DFT results

Formula	Case	Method	Remark	Result
the reaction CH2C* → CH2* + C* on Ir(111)	-	harmonic transition-state theory on r2SCAN+rVV10//rev-vdW-DF2	the same calculation in rev-vdW-DF2 missed its lab check on barriers; further bonds break past the saddle	lg(k_fwd/s⁻¹) at 200 °C -6.5; lg(k_fwd/s⁻¹) at 300 °C -3.1; lg(k_fwd/s⁻¹) at 400 °C -0.6; log10 of the reverse rate coefficient in s⁻¹ per surface site at 300 °C, for unit coverages of the reacting species 1.7
reaction Mo((CH3)3CN)2(N(CH3)2)2* → Mo((CH3)3CN)(N(CH3)2)2* + (CH3)3CN* on Si-terminated Mo3Si(110)	-	harmonic transition-state theory on rev-vdW-DF2	this method missed its lab check on barriers; the barrier may be far too high, as the path may not begin at the reactant's lowest pose	lg(k_fwd/s⁻¹) at 200 °C -1.1; lg(k_fwd/s⁻¹) at 300 °C 1.3; lg(k_fwd/s⁻¹) at 400 °C 2.9; log10 of the reverse rate coefficient in s⁻¹ per surface site at 300 °C, for unit coverages of the reacting species -6.6; base-10 logarithm of the reactive sticking coefficient at 300 °C 0.0
Cl atom transfer from adsorbed TaCl2 to the Si-terminated TaSi2(10-12) surface, leaving TaCl*	-	harmonic transition-state theory on r2SCAN+rVV10//rev-vdW-DF2	the same calculation in rev-vdW-DF2 missed its lab check on barriers	lg(k_fwd/s⁻¹) at 200 °C 10.5; lg(k_fwd/s⁻¹) at 300 °C 10.8; lg(k_fwd/s⁻¹) at 400 °C 11.1; log10 of the reverse rate coefficient in s⁻¹ per surface site at 300 °C, for unit coverages of the reacting species 9.0
reaction Ni(CH3N(CH3)CH2C(CH3)O)(dmap)* → Ni(dmap)* + CH3N(CH3)CH2C(CH3)O* on Ni-terminated δ-Ni2Si(100) (axes b < a < c)	dmap: 1-dimethylamino-2-propoxide	harmonic transition-state theory on rev-vdW-DF2	this method missed its lab check on barriers; the surface itself rearranges; the barrier may be too low, as DFT didn't follow the whole path; the barrier may be far too high, as the path may not begin at the reactant's lowest pose	lg(k_fwd/s⁻¹) at 200 °C 7.2; lg(k_fwd/s⁻¹) at 300 °C 8.2; lg(k_fwd/s⁻¹) at 400 °C 8.9; log10 of the reverse rate coefficient in s⁻¹ per surface site at 300 °C, for unit coverages of the reacting species 2.5
the reaction CH2C(C)C(C)CHO* → CH2C(C)C(C)CO* + H* on Ru(0001)	-	harmonic transition-state theory on r2SCAN+rVV10//rev-vdW-DF2	the same calculation in rev-vdW-DF2 missed its lab check on barriers	lg(k_fwd/s⁻¹) at 200 °C 6.0; lg(k_fwd/s⁻¹) at 300 °C 7.4; lg(k_fwd/s⁻¹) at 400 °C 8.4; log10 of the reverse rate coefficient in s⁻¹ per surface site at 300 °C, for unit coverages of the reacting species 7.0
the reaction Al(CH3CH(CH2)CH3)3F* + IrF5* → Al(CH3CH(CH2)CH3)2F* + Ir(CH3CH(CH2)CH3)F5* on Al/Ir-terminated IrAl(110)	-	harmonic transition-state theory on optB88-vdW//rev-vdW-DF2	the same calculation in rev-vdW-DF2 missed its lab check on barriers; a bond is so stretched that an adsorbate may be little more than its pieces; the path may rise further; the barrier may be far too high, as the path may not begin at the reactant's lowest pose; the path may not begin at the reactant's pose; only an estimate, as no saddle converged	log10 k_fwd (s⁻¹ per site, unit coverages) at 200 °C -19.7; log10 k_fwd (s⁻¹ per site, unit coverages) at 300 °C -13.9; log10 k_fwd (s⁻¹ per site, unit coverages) at 400 °C -9.8; log10 of the reverse rate coefficient in s⁻¹ per surface site at 300 °C, for unit coverages of the reacting species -18.9
the reaction cyclo[CH2CHCHCH2CHCHCHCH]* + O* → cyclo[CH2CHCHCHCHCHCHCH]* + OH* on Cu(111)	-	harmonic transition-state theory on optB88-vdW//rev-vdW-DF2	the same calculation in rev-vdW-DF2 missed its lab check on barriers	log10 k_fwd (s⁻¹ per site, unit coverages) at 200 °C 11.4; log10 k_fwd (s⁻¹ per site, unit coverages) at 300 °C 11.7; log10 k_fwd (s⁻¹ per site, unit coverages) at 400 °C 12.0; log10 of the reverse rate coefficient in s⁻¹ per surface site at 300 °C, for unit coverages of the reacting species 5.1
scission of surface-bound Al(CH3)Cl into surface-bound AlCl and CH3 on the Al/Sc termination of Al3Sc(111)	-	harmonic transition-state theory on optB88-vdW//rev-vdW-DF2	the same calculation in rev-vdW-DF2 missed its lab check on barriers	lg(k_fwd/s⁻¹) at 200 °C -0.1; lg(k_fwd/s⁻¹) at 300 °C 2.0; lg(k_fwd/s⁻¹) at 400 °C 3.5; log10 of the reverse rate coefficient in s⁻¹ per surface site at 300 °C, for unit coverages of the reacting species 6.1